Σ13 (111) twist grain boundary in diamond-cubic Si
functional: r2SCAN
smallest Si-Si interatomic spacing: 2.29 Å